Calculated properties

conversion of IrH(PF$_{3}$)$_{4}$* + H* into Ir(PF$_{3}$)$_{4}$* + H$_{2}$* on the Si-terminated IrSi(011) slab (bulk cell with b < a < c) | harmonic transition-state theory on r²SCAN+rVV10//rev-vdW-DF2 (remark: the same calculation in rev-vdW-DF2 missed its lab check on barriers) | log10 of the forward rate constant in s⁻¹ at 200 °C, per site at unit coverages: 2.6 | log10 of the forward rate constant in s⁻¹ at 300 °C, per site at unit coverages: 4.5 | log10 of the forward rate constant in s⁻¹ at 400 °C, per site at unit coverages: 5.7 | log10 of the reverse rate constant in s⁻¹ at 300 °C, per site at unit coverages: 3.9
conversion of surface-bound RhCl₃ and BH₂ into surface-bound RhCl₂ and BH₂Cl on Rh(111) | harmonic transition-state theory on rev-vdW-DF2 (remark: this method missed its lab check on barriers) | log10 of the forward rate constant in s⁻¹ at 200 °C, per site at unit coverages: 7.1 | log10 of the forward rate constant in s⁻¹ at 300 °C, per site at unit coverages: 7.9 | log10 of the forward rate constant in s⁻¹ at 400 °C, per site at unit coverages: 8.5 | log10 of the reverse rate constant in s⁻¹ at 300 °C, per site at unit coverages: 9.1
the reaction cyclo[C(CHCH)CCHCHCHCH]* → cyclo[C(CCH)CCHCHCHCH]* + H* on Ru(10-15) | harmonic transition-state theory on rev-vdW-DF2 (remark: this method missed its lab check on barriers) | log10(k$_{f}$/s⁻¹) at 200 °C: 11.5 | log10(k$_{f}$/s⁻¹) at 300 °C: 11.8 | log10(k$_{f}$/s⁻¹) at 400 °C: 12.1 | log10 of the reverse rate constant in s⁻¹ at 300 °C, per site at unit coverages: 7.3
HCO* → CH* + O* on the N-terminated ε-TaN(10$\bar{1}$1) surface | harmonic transition-state theory on optB88-vdW//rev-vdW-DF2 (remark: the same calculation in rev-vdW-DF2 missed its lab check on barriers) | log10(k$_{f}$/s⁻¹) at 200 °C: 1.8 | log10(k$_{f}$/s⁻¹) at 300 °C: 3.8 | log10(k$_{f}$/s⁻¹) at 400 °C: 5.2 | log10 of the reverse rate constant in s⁻¹ at 300 °C, per site at unit coverages: -10.2